Simulation summary

C54 TiSi2(001) with 15.9 O atoms per nm², deposited at random and annealed (mean of 2 samples, 157 Å² surface cell, with a the shortest axis and c the longest) was studied in r2SCAN meta-GGA (remark: the bare face reconstructs in this cell), where its mean Si-O nearest-neighbour distance for bonds between added atoms and the substrate equals 1.70 angstrom and its mean Ti-O nearest-neighbour distance for bonds between added atoms and the substrate equals 2.08 angstrom.